Computed values

am-HfO$_2$ with 6.7 F per nm² of surface, reaction Hf* + 4 F* + 3 HI(g) → Hf vacancy + HfFI3(g) + 3 HF(g) at a top Hf atom (originally bonded to 5 F and 1 O), A = 1.19 nm² per surface cell by rev-vdW-DF2//r²SCAN+rVV10 (remark: r2SCAN+rVV10 missed its lab check on which materials etch; one patch of a glass that a learned potential made; the surface is metastable, as it has a lower form) -> energy change of the overall reaction per etched atom 4.49 eV
NiCl$_2$ (bulk) [R-3m], etch reaction NiCl2(s) + 2 Hdmae(g) → Ni(dmae)2(g) + 2 HCl(g) (dmae = 2-dimethylaminoethoxide) by rev-vdW-DF2//r²SCAN+rVV10 (remark: only r2SCAN+rVV10 has a lab check's verdict; another spin state is close in energy) -> energy change of the overall reaction per etched atom 1.40 eV
LaF$_3$(0001), reaction La* + 3 F* + 3 SiCl4(g) → La vacancy + LaCl3(g) + 3 SiFCl3(g) at a top La atom (originally bonded to 9 F), A = 1.33 nm² per surface cell by rev-vdW-DF2//r²SCAN+rVV10 (remark: r2SCAN+rVV10 missed its lab check on which materials etch) -> energy change of the overall reaction per etched atom 4.23 eV
F-terminated m-ZrO$_2$($\bar{1}$11) (18.0 F nm⁻²), reaction Zr* + 4 F* + 3 SiH4(g) → Zr vacancy + ZrH3F(g) + 3 SiH3F(g) at a top Zr atom (originally bonded to already come out onto the surface, 6.4 Å from its site, and has 6 F), restructured surface, 1.33 nm² supercell by ωB97M-V//r²SCAN+rVV10 (remark: r2SCAN+rVV10 missed its lab check on which materials etch; the surface has many rebuilt forms, and lower ones may exist; the surface is metastable, as it has a lower form) -> energy change of the overall reaction per etched atom 5.94 eV
ZrF$_4$ (bulk) [C2/c], etch reaction ZrF4(s) + 2 NH3(g) → ZrF2(NH2)2(g) + 2 HF(g) by rev-vdW-DF2//r²SCAN+rVV10 (remark: only r2SCAN+rVV10 has a lab check's verdict) -> energy change of the overall reaction per etched atom 4.36 eV
amorphous Al2O3 with 7.2 F per nm², reaction Al* + 3 F* + 2 Al(CH3)3(g) → Al vacancy + 3 AlF(CH3)2(g) at a top Al atom (originally bonded to 2 O and 2 F), 1.11 nm² cell by RPBE//r²SCAN+rVV10 (remark: r2SCAN+rVV10 missed its lab check on which materials etch; one patch of a glass that a learned potential made; the surface is metastable, as it has a lower form) -> energy change of the overall reaction per etched atom 1.18 eV
amorphous AlF3, reaction Al* + 3 F* + Hacac(g) → Al vacancy + AlF2(acac)(g) + HF(g) at a top Al atom (originally bonded to 5 F), 1.39 nm² cell by r²SCAN+rVV10 (remark: this method missed its lab check on which materials etch; one site of one small amorphous model) -> energy change of the overall reaction per etched atom 3.20 eV
CoCl2(10-14) with one added CoCl2 unit, reaction Co* + 2 Cl* + pyridine(g) → CoCl2(py)(g) (py = pyridine) at the added Co atom (originally bonded to 4 Cl), 1.49 nm² cell by r²SCAN+rVV10 (remark: not checked against measurements) -> energy change of the overall reaction per etched atom -0.01 eV
pristine wurtzite ZnO(10$\bar{1}$0), reaction Zn* + 2 HCl(g) + 2 THF(g) → Zn vacancy holding 2 H + ZnCl2(THF)2(g) at a top Zn atom (originally bonded to 3 O), A = 1.34 nm² per surface cell by HSE06-D3(BJ)//r²SCAN+rVV10 (remark: not checked against measurements) -> energy change of the overall reaction per etched atom -2.68 eV
HfF$_4$ (bulk) [C2/c], etch reaction HfF4(s) + CH3CN(g) → HfF4(CH3CN)(g) by r²SCAN+rVV10 -> energy change of the overall reaction per etched atom 1.87 eV
InF$_3$(01$\bar{1}$2), reaction In* + 3 F* + 3 SiH4(g) → In vacancy + InH3(g) + 3 SiH3F(g) at a top In atom (originally bonded to 6 F), A = 1.17 nm² per surface cell by ωB97M-V//r²SCAN+rVV10 (remark: r2SCAN+rVV10 missed its lab check on which materials etch) -> energy change of the overall reaction per etched atom 2.55 eV
SrF$_2$(111), reaction Sr* + 2 F* + Sn(acac)2(g) → Sr vacancy + SrF(acac)(g) + SnF(acac)(g) at a top Sr atom (originally bonded to 7 F), A = 1.29 nm² per surface cell by ωB97M-V//r²SCAN+rVV10 (remark: r2SCAN+rVV10 missed its lab check on which materials etch) -> energy change of the overall reaction per etched atom 6.14 eV
HfF$_4$ (bulk) [C2/c], etch reaction HfF4(s) + 3 C2H6(g) → HfF(C2H5)3(g) + 3 HF(g) by ωB97M-V//r²SCAN+rVV10 (remark: only r2SCAN+rVV10 has a lab check's verdict) -> energy change of the overall reaction per etched atom 10.09 eV
fluorinated β-Ga2O3(010), with 11.6 F per nm², reaction Ga* + 3 F* + Si(CH3)3(OCH3)(g) → Ga vacancy + GaF2(OCH3)(g) + SiF(CH3)3(g) at a top Ga atom (originally bonded to 3 F and 2 O), 1.37 nm² cell by RPBE//r²SCAN+rVV10 (remark: r2SCAN+rVV10 missed its lab check on which materials etch; the surface is metastable, as it has a lower form) -> energy change of the overall reaction per etched atom 1.85 eV
adsorbate-free In$_2$O$_3$(111) (bixbyite), reaction In* + 3 HCl(g) + PEt3(g) → In vacancy holding 3 H + InCl3(PEt3)(g) at a top In atom (originally bonded to 5 O), A = 1.78 nm² per surface cell by ωB97M-V//r²SCAN+rVV10 (remark: not checked against measurements; the last uptake includes an O atom's return to its site) -> energy change of the overall reaction per etched atom -3.00 eV
CuCl$_2$(001), reaction Cu* + 2 Cl* + 2 N2H4(g) → Cu vacancy + CuCl2(N2H4)2(g) at a top Cu atom (originally bonded to 4 Cl), A = 1.67 nm² per surface cell by HSE06-D3(BJ)//r²SCAN+rVV10 (remark: not checked against measurements; a lower magnetic state may exist; its electronic state is in doubt) -> energy change of the overall reaction per etched atom 1.14 eV